Simulation summary

Ta2Pt(101) [I4/mmm], 13.7 Å slab
functional: TM
E_vac − EF: 4.35 eV

LaFeSi2(11-20) [R-3m], 3.9 Å slab
functional: PBEsol
N(E) within ~0.2 eV of EF: 0.884 states/eV per atom
near-EF spin polarization: -39.67 %
maximum local spin moment: 2.094 Bohr magnetons

Ba2Zn2O2SeTe [P3m1]
functional: PBEsol
electron effective mass: 0.21 mₑ

Ca2LaSbO6 [P21/c], (001) surface, 16.5 Å film
functional: PBEsol+D3
remark: doubtful: the cells may differ in a second way, such as a distortion that only some of them made, so their differences needn't come from the stated change
EA: 0.90 eV

In2AlAs3 [C2], (100) surface, 18.9 Å film
functional: BLYP
remark: doubtful: it includes the strain energy of another functional's geometry
surface energy σ: 0.46 J m⁻²

Au2Zn3(010) [Fdd2], 13.2 Å slab
functional: mBEEF
remark: doubtful: it includes the strain energy of another functional's geometry
surface energy σ: 0.86 J m⁻²

ScNi2P2 [P-3m1], niobium replacing scandium (NbSc), 1-in-6 replacement
functional: r2SCAN
N(E) within ~0.4 eV of EF: 0.664 states/eV per atom

LaZr2NiN4 [Cmcm], cobalt replacing nickel (CoNi), 1-in-4 replacement
functional: r2SCAN
N(E) within ~0.4 eV of EF: 0.286 states/eV per atom
near-EF spin polarization: -37.26 %
total magnetic moment per cell: 4.574 Bohr magnetons
maximum local spin moment: 1.924 Bohr magnetons

Sc12ZrAl3 [P4/mmm], neutral missing scandium atom (VSc) (site 3 of 5), vs. pure elements, 32 atoms/cell
functional: PBEsol
formation enthalpy: 1.68 eV

Ti2SSe2Te [Pm]
functional: r2SCAN+D3(BJ)
N(E) within ~0.4 eV of EF: 0.318 states/eV per atom

CaAl2Si2-type BaMg2As2(11-20), 6.7 Å slab
functional: HSE12s+SOC
theoretical lowest direct bandgap: 1.500 eV

MgTiIrRh [F-43m], neutral titanium-on-iridium antisite (TiIr), vs. pure elements, 32 atoms/cell
functional: r2SCAN
formation enthalpy: 3.00 eV